First-principles data

Within transition-state theory on optB88-vdW//r2SCAN+rVV10 (no better than guessing on published processes), the initial uptake of HfCl4 after the inhibitor aniline (100 Pa; a full layer wherever it stays) on bare C54-TiSi2(001) surface relative to amorphous SiO2 (OH density 4.1 nm⁻²) (precursor at 10 Pa) (remark: r2SCAN+rVV10 missed its lab check on sticking probabilities; first steps on ideal surfaces, not a film's selectivity; one patch of a glass that a learned potential made; the limits are for a further step that takes 1 s or no time; the slab has a lower form; this approach missed its lab check on selectivity; uptake on TiSi2(001) is rough) is found to have a lower end of the estimated range of log10 of the TiSi2(001) versus SiO2 uptake-rate ratio at 150 °C of -37.0, a lower end of the estimated range of log10 of the TiSi2(001) versus SiO2 uptake-rate ratio at 250 °C of -33.3, a lower end of the estimated range of log10 of the TiSi2(001) versus SiO2 uptake-rate ratio at 350 °C of -30.7, an upper limit of the base-10 logarithm of the uptake rate on TiSi2(001) relative to SiO2 at 150 °C of -20.1, an upper limit of the base-10 logarithm of the uptake rate on TiSi2(001) relative to SiO2 at 250 °C of -17.1 and an upper limit of the base-10 logarithm of the uptake rate on TiSi2(001) relative to SiO2 at 350 °C of -15.0.